SnHgAg2Te4 (Fmm2) | OFR2 | atomic volume 33.0 Å³/atom
InAgNb (Cmcm) | PET-OMat-S (machine-learned potential) | atomic volume 19.3 Å³/atom